Computed values

H-passivated Ge(100)-2×1 surface (one H per dimer atom) relative to amorphous SiO₂ with 4.1 OH groups per nm², initial uptake of Ge2H6 with no inhibitor, precursor partial pressure 10 Pa; transition-state theory on HSE06-D3(BJ)//r²SCAN+rVV10 (no better than guessing on published processes) (remark: r2SCAN+rVV10 missed its lab check on sticking probabilities; first steps on ideal surfaces, not a film's selectivity; one patch of a glass that a learned potential made; the slab has a lower form; this approach missed its lab check on selectivity; uptake on H-terminated Ge may be too low); log10 of the uptake rate on H-terminated Ge over that on SiO2 (400 °C) 0.4; log10 of the uptake rate on H-terminated Ge over that on SiO2 (500 °C) 0.4; log10 of the uptake rate on H-terminated Ge over that on SiO2 (600 °C) 0.4